Compound	System	Method	Remark	Result
(0001) surface of β-Si3N4 bearing 6.0 NH2 and 6.0 NH per square nanometer	band of the symmetric N-H stretch of NH2 bonded to Si (one mode per cell) at the reacting site after the step N-H* + MoF6 → N-MoF5* + HF, cell area 1.5 nm²	PBEsol	not checked against measurements; the product may have lower forms	out-of-plane IR intensity per cell 3.5 km/mol
a-SiO2 with 4.1 surface OH sites per nm²	band of the symmetric C-H stretch of CH3 bonded to N (2 modes per cell) at the reacting site before the step O-H* + O-SiMe2(NMe2)* → (O)2SiMe2* + HNMe2 (earlier: SiMe2(NMe2)2 binds at O-H and loses NMe2 as HNMe2), cell area 1.5 nm²	PBEsol	not checked against measurements; one small patch, and a learned potential made the glass; rough, from few k-points	IIR per cell (in-plane, x + y) 52 km/mol